DFT results

| formula | theory | remark | segregation energy from its most stable site in bulk Ir (negative if bound) [eV] |
|---|---|---|---|
| N diffusion in the Σ9 symmetric tilt grain boundary of fcc Ir with (221) boundary plane and [1$\bar{1}$0] tilt axis | RPBE | the same calculation in r2SCAN missed its lab check | -1.08 |